Simulation summary

With r2SCAN, we obtain for the Ti-O pair (Ti on Cu's site and interstitial O) in Cu [Fm-3m] (108-site cell, d_pair = 1.82 Å, 4 host neighbors in common, CN(O–Cu) = 5) a nearest O–Cu separation of 2.01 Å.